crystal	symmetry	theory	result
LuPt3Ge	No. 99	GGA-PBEsol	lowest zone-centre optic mode frequency (negative when imaginary) 80.01 1/cm
C8H8BrNTe2	No. 4	rVV10	E_f 0.04 eV/atom